Simulation summary

transition state of the gas-phase protolysis Rh(hfac)(CO)2 + CH3CH(CH3)OH → Rh(CH3CH(CH3)O)(CO)2 + Hhfac, singlet path; Hhfac: hexafluoroacetylacetone (enol), hfac: hexafluoroacetylacetonate; ωB97X-D3(BJ); magnitude of the imaginary frequency: 178 cm-1; Rh-C distance (additional bond between the two reactants): 2.40 Å; Rh-C Mayer bond order (additional bond between the two reactants): 0.18; Rh-H distance (additional bond between the two reactants): 1.85 Å; Rh-H Mayer bond order (additional bond between the two reactants): 0.22; total Hirshfeld charge on the first reactant's atoms: -0.27 e
saddle point for the gas-phase Ti(CH3)Cl3 + N2H4 → Ti(NH2NH)Cl3 + CH4 protonolysis reaction, singlet-state reaction; ωB97X-D3(BJ); magnitude of the imaginary frequency: 1477 cm-1; Ti-H distance (additional bond between the two reactants): 1.97 Å; Ti-H Mayer bond order (additional bond between the two reactants): 0.16; total Hirshfeld charge on the first reactant's atoms: -0.28 e
saddle point for the gas-phase B(CH3)3 + HI → BI(CH3)2 + CH4 protonolysis reaction, singlet-state reaction; ωB97X-D3(BJ); magnitude of the imaginary frequency: 896 cm-1; B-H distance (additional bond between the two reactants): 1.45 Å; B-H Mayer bond order (additional bond between the two reactants): 0.21; total Hirshfeld charge on the first reactant's atoms: 0.02 e
the first transition state in the aqueous cleavage of the Ti-O bond of Ti(OH)3-OTi(OH)3 (a cluster model of TiO2) by HF, 3 further explicit waters, etchant at 1 mol/L, a path on which the metal first binds the new group; at this point: Ti-F forms and H transfer; B3LYP-D4/C-PCM; magnitude of the imaginary frequency: 98 cm-1
transition state of the gas-phase protolysis Ta((CH3)3CN)(N(CH3)2)3 + CH3CH(CH3)OH → Ta(CH3CH(CH3)O)((CH3)3CN)(N(CH3)2)2 + HN(CH3)2, singlet-state reaction; ωB97X-D3(BJ); magnitude of the imaginary frequency: 629 cm-1; total Hirshfeld charge on the first reactant's atoms: -0.03 e
the transition state of the gas-phase protolysis MnCp2 + CH3CH2OH → Mn(CH3CH2O)Cp + CpH, sextet path; ωB97X-D3(BJ); magnitude of the imaginary frequency: 1061 cm-1; total Hirshfeld charge on the first reactant's atoms: 0.09 e; net spin population on the first reactant's atoms: 4.89
transition state of the gas-phase abstraction Pt(CH3)3Cp + O → Pt(CH2)(CH3)2Cp + OH, triplet channel; ωB97X-D3(BJ); magnitude of the imaginary frequency: 1000 cm-1; total Hirshfeld charge on the first reactant's atoms: 0.16 e; net spin population on the first reactant's atoms: 0.51
transition state of the gas-phase protolysis Ni(CH2CHCH2)Cp + CH3CH2OH → Ni(CH3CH2O)Cp + CH3CHCH2, triplet channel; ωB97X-D3(BJ); magnitude of the imaginary frequency: 1362 cm-1; total Hirshfeld charge on the first reactant's atoms: 0.03 e; net spin population on the first reactant's atoms: 1.88
the transition state of the gas-phase abstraction Ru(MeCp)2 + CH3 → Ru(cyclo[C(CH2)CHCHCHCH])(MeCp) + CH4, doublet path; ωB97X-D3(BJ); magnitude of the imaginary frequency: 1730 cm-1; total Hirshfeld charge on the first reactant's atoms: 0.02 e; net spin population on the first reactant's atoms: 0.47